Calculated properties

Mg2ScAs2 (P-3m1) by SG4 => density of electronic states g(E) within roughly 0.4 eV on either side of the Fermi level 0.450 states/eV per atom
As2CoFePd2 (#115) by DFT-PBEsol => calculated Eg 0.00 eV
Al4AsGa12N13P2 (#6), two solute atoms near each other by PET-MAD-S 1.6 (machine-learned potential) => pair interaction energy (negative = attractive) -0.874 eV
(100)-oriented MnRuScSi2 surface (#119), thickness t = 3.9 Å by DFT-r2SCAN => calculated Eg 0.00 eV
MgPtTe (#216), neutral magnesium-on-platinum antisite, 24-site supercell, all Δμ = 0 relative to the elemental phases by DFT-HSE06 (remark: doubtful: it includes the strain energy of another functional's geometry) => energy of formation 2.92 eV
LiNbO3-type zinc metagermanate, substitutional rhodium impurity at the germanium site, 1 out of 8 by DFT-HSE06 (remark: doubtful) => calculated widest band gap in the vicinity of the Fermi level 1.686 eV
(100)-oriented Ag4ScY surface (#65), thickness t = 10.2 Å by rev-vdW-DF2 => density of electronic states g(E) within roughly 0.2 eV on either side of the Fermi level 0.635 states/eV per atom
Si2Ta3 (#127), neutral silicon vacancy defect, Si-rich limit, 30-atom supercell by DFT-HSE06 (remark: doubtful: it includes the strain energy of another functional's geometry) => energy of formation 1.85 eV
monoclinic tungsten trioxide (#14) by DFT-HSE06 (remark: doubtful) => E_form -2.12 eV/atom; vs experimental value: formation enthalpy = -201.45 kcal/mol (298 K, yellow form)
As3Ga5NP (#44) by MACE-MPA-0+D3(BJ) (machine-learned potential) (remark: without LO-TO splitting) => highest-frequency Γ mode without LO–TO splitting 381 cm^-1
(100)-oriented N3Zr4 surface (#139), thickness t = 6.8 Å by PET-OMat-S (machine-learned potential) => surface energy σ 1.41 J/m^2
(100)-oriented MgSe4SiTl2 surface (#121), thickness t = 7.9 Å by DFT-PBEsol => IP 5.78 eV
(001)-oriented As2Ni4Yb surface (#136), thickness t = 5.5 Å by DFT-PBEsol => surface energy σ 1.77 J/m^2
MoSTe3W (#11), two-dimensional crystal, 1L nanosheet by TPSS (remark: doubtful) => IP 5.22 eV
BrClO2Sc2 (#25) by r2SCAN+D3(BJ) (remark: doubtful) => electron effective mass 1.71 m_e
Cu3AgBi2O6 (P21/c) by DFT-r2SCAN => density of electronic states g(E) within roughly 0.4 eV on either side of the Fermi level 0.380 states/eV per atom, G_Hill 20.12 GPa, VRH Young's modulus 56.70 GPa, maximum phonon frequency at Γ (simulation cell) 567.2 cm^-1, isotropic Poisson ratio (VRH) 0.409, isotropic aggregate VP 4.004 km/s